DFT results

PET-OMAD-S (machine-learned potential) run on Ge2PbSi (No. 156), under biaxial strain of -0.8% in the (0001) plane finished: energy relative to the unstrained cell = 1.022 meV/atom, mean in-plane stress, positive in tension = -0.786 GPa